## B1 MgO, P(O) defect, charge +1, spin 1, about D3d symmetry, nucleus: Mg with 5 O at 1.93 to 2.15 Å and 1 P at 2.35 Å, 2.35 Å from the atom with the most spin, mean of 6 alike
r2SCAN on HSE06 geometries results
remark: the isotropic part lacks core polarization
isotropic ²⁵Mg hyperfine coupling a: -1.37 MHz
axial ²⁵Mg hyperfine coupling b (A∥ = a + 2b): -0.74 MHz